| compound | system | method | remark | quadrupole coupling C_Q of ⁷¹Ga [MHz] |
|---|---|---|---|---|
| a-In-Ga-O (cation ratio In:Ga = 1:5) | Ga atom (bonded to 5 O at 1.84 to 2.09 Å), defect-free, quenched sample 4 | r2SCAN with semicore states | such values missed their lab check; a learned potential made the glass | 12.5 |